DFT results

At the r2SCAN level, near-interfacial V_O defect with one N atom added, a-Al2O3 on a-InGaZnO4 (d_int = 6.6 Å (in a-InGaZnO4, from interface #2)) (remark: one site in one model; a metastable level in HSE06; the glass itself may hold the carrier; the defect moves or rebonds away from this site; includes a wider rearrangement of the stack; an unsure charge correction; the same calculation in HSE06 missed its lab check) shows a thermodynamic transition level ε(+5/+4) relative to the valence band maximum of amorphous InGaZnO4 of 1.14 eV.
According to HISS, V_O with 2 N substituting for 2 adjacent O, near the amorphous SiO2/amorphous InGaZnO4 interface (d_int = 0.3 Å (in a-SiO2, from interface #1)) (remark: one site in one model; one charge is only metastable; the defect moves or rebonds away from this site; includes a wider rearrangement of the stack; the same calculation in HSE06 missed its lab check) has a thermodynamic transition level ε(0/-1) relative to the valence band maximum of amorphous InGaZnO4 of 5.60 eV and a thermodynamic transition level ε(0/-2) relative to the valence band maximum of amorphous InGaZnO4 of 4.31 eV.